Computed values

B2GP-PLYP-D3(BJ)//ωB97X-D3(BJ) run on gas-phase dissociation Ta(OEt) → Ta + OEt (remark: not checked against measurements; includes a large, rough spin-orbit shift; spin-contaminated; an atom's spin-orbit lowering may be too small; a structure keeps a stray imaginary mode) finished: bond dissociation energy (BDE) at 0 K = 4.38 eV
r2SCAN run on amorphous In-Ga-Zn-O (In:Ga:Zn = 1:1:4), O atom (bonded to 4 Zn; 3.05 Å from the defect) at an O vacancy holding one H (charge +1; as H on metal; the missing O was bonded to 1 Ga and 2 Zn; nearest metals Zn at 1.9 Å, Ga at 1.9 Å, Zn at 2.3 Å, Zn at 3.5 Å and In at 3.6 Å) (remark: such values missed their lab check; a learned potential made the glass) finished: ¹⁷O NMR quadrupolar coupling parameter C_Q = 1.31 MHz, asymmetry ηQ of the quadrupole coupling tensor = 0.89
r2SCAN+rVV10 run on Si(001)-(2×1):H surface, apart from the reacting sites, reaction SiCl2(g) → SiCl2* (addition to dangling bonds; the Si atom bridges the two sites) at the two atoms of one dimer (bare Ge and bare Ge), 2.36 nm² supercell (remark: not checked against measurements) finished: reaction energy from separated reactants to product = -2.49 eV
r2SCAN+rVV10 run on porous organosilicate glass (SiCOH) with a CH3:Si ratio of 2:3 (Si27C18O45H54 model), one HCl molecule, bottleneck of one cell, centre to nearest atom in the undisturbed glass: 3.06 Å, closest contact: H–H 2.10 Å, transition state (remark: the glass is a bond-switching model; a lower path may be missing; the top is approximate, as no saddle converged) finished: q_Bader(molecule) = 0.00 e, bond length r of the molecule = 1.282 Å, Δr_max of the host atoms = 0.29 Å, strain energy E_strain of the host glass = 0.02 eV
transition-state theory on r2SCAN+rVV10 run on amorphous Si4O5N2, reaction Si-O + NH3 → Si-NH2 + H-O of one molecule with one Si-O bond, at one 1.61 Å bond picked as typical, with the attacked Si bonded to 3 O and 1 N, and the leaving O to 2 Si at an angle of 131° to the bond (remark: not checked against measurements; a learned potential made the glass; may be several orders of magnitude too high; the attacked bond doesn't fully break; no tunnelling or back reaction) finished: log10(k/s⁻¹) at 25 °C, with the molecule already next to the bond = -15.0, decadic logarithm of the rate in s⁻¹, normalised per bond, with the dissolved molecules in equilibrium with 1 bar of gas at 25 °C = -27.3
r2SCAN+rVV10//rev-vdW-DF2 run on c-CH2CH2CH2CH2CH2CH2CHCH/Ir(211) (remark: the same calculation in rev-vdW-DF2 missed its lab check on binding energies) finished: harmonic Gibbs free energy of adsorption at 10 Pa and 200 °C = -1.45 eV, harmonic Gibbs free energy of adsorption at 10 Pa and 300 °C = -1.16 eV, harmonic Gibbs free energy of adsorption at 10 Pa and 400 °C = -0.88 eV
harmonic transition-state theory on optB88-vdW//rev-vdW-DF2 run on reaction Al(N(CH3)2)(CH3)2* → Al(CH3)2* + N(CH3)2* on Mo(321) (remark: the same calculation in rev-vdW-DF2 missed its lab check on barriers) finished: log10 of the forward rate constant in s⁻¹ at 200 °C = 11.9, log10 of the forward rate constant in s⁻¹ at 300 °C = 12.1, log10 of the forward rate constant in s⁻¹ at 400 °C = 12.2, base-10 logarithm of the per-site reverse rate constant in s⁻¹ at 300 °C and unit coverages = 5.3, log₁₀ of the surface reaction probability per collision from the gas phase at 300 °C = 0.0
r2SCAN run on amorphous InGaZnO4, O atom (bonded to 3 In; 3.43 Å from the defect) at an O vacancy holding two H (charge +2; as one H on metal and a hydroxyl; the missing O was bonded to 1 In, 1 Ga and 1 Zn; nearest metals Zn at 1.9 Å, Ga at 2.0 Å, In at 2.5 Å, Ga at 2.7 Å and Ga at 3.1 Å) (remark: such values missed their lab check; a learned potential made the glass) finished: ¹⁷O NMR quadrupolar coupling parameter C_Q = 4.79 MHz, asymmetry ηQ of the quadrupole coupling tensor = 0.20
r2SCAN run on amorphous In-Ga-Zn-O (In:Ga:Zn = 2:1:2), O atom (bonded to 2 In and 1 Ga; 3.33 Å from the defect) at an O vacancy (charge +2; the missing O was bonded to 3 In; nearest metals In at 2.5 Å, In at 2.5 Å, In at 2.5 Å, In at 3.3 Å and Zn at 3.4 Å) (remark: not checked against measurements; a learned potential made the glass; includes a lasting rearrangement of the glass; without the cell's charged background, about 0.2 eV higher per unit of positive charge; with the core hole its sign may differ) finished: O 1s XPS binding energy shift (initial-state approximation) referenced to the mean of all O sites in the defect-free film = -0.03 eV, O 1s binding energy shift in the initial-state approximation, relative to the same atom without the defect = 0.08 eV
ωB97M-V//ωB97X-D3(BJ) run on gas-phase dissociation HfCl2(OMe)⁺ → HfCl2⁺ + OCH3 (remark: not checked against measurements) finished: energy of dissociation at 0 K = 5.63 eV
r2SCAN ΔSCF on r2SCAN+rVV10 geometries run on bare CoSi2(111), ending in a Si-Co-Si trilayer, O atom (in C5MoO5; bonded to C; one of 5 alike) of reacted Mo(CO)6 (split into C5MoO5 (on Co and Si) and CO (on Co)), coverage 0.91 per nm² (remark: its lab check passed, but had no case like this; other products may be lower; a charge-transfer final state, so the main line may lie higher) finished: oxygen 1s electron binding energy below the Fermi level after calibration against a single experimental peak = 532.50 eV
transition-state theory on rev-vdW-DF2//r2SCAN+rVV10 run on clean TiN(100), reaction RuO4 → RuO3* + O* at a full inhibitor layer of trimethoxy(propyl)silane (bound by Si(nPr)(OMe)3 → SiC5H13O2* + CH3O*; 1.7 per nm²), in-plane cell area 1.78 nm², pressure of the gas 10 Pa (remark: not checked against measurements; an unconfirmed saddle; other bonds change too; with estimated vibrations) finished: log kb (base 10, backward reaction, s⁻¹) at 250 °C = 9.7, lg of the reactive collision probability at the surface at 250 °C = 0.0